Simulation summary

* GeBiSb3S7 in P3m1, No. 156: DFT-r2SCAN (remark: doubtful) hole conductivity effective mass (directional harmonic mean) 0.705 m0